DFT results

[harmonic transition-state theory on r2SCAN+rVV10//rev-vdW-DF2] scission of Pt(CH₃)₂* into Pt(CH₂)(CH₃)* and H* on the (011) face of PtSi terminated by Si (axes b < a < c) (remark: the same calculation in rev-vdW-DF2 missed its lab check on barriers; a pose with a barely broken bond is lower): log10 kf(200 °C) in s⁻¹ = -3.8, log10 kf(300 °C) in s⁻¹ = -1.0, log10 kf(400 °C) in s⁻¹ = 1.0
[harmonic transition-state theory on r2SCAN+rVV10//rev-vdW-DF2] scission of surface-bound HCOOH into surface-bound HCO and OH on Ir(111) predosed with F to 11.6 atoms/nm², periodic surface cell of 1.03 square nanometres (remark: the same calculation in rev-vdW-DF2 missed its lab check on clean surfaces' barriers): log10 kf(200 °C) in s⁻¹ = 5.6, log10 kf(300 °C) in s⁻¹ = 6.8, log10 kf(400 °C) in s⁻¹ = 7.6, log10(k_rev/s⁻¹) at 300 °C, per site at unit coverages = 9.4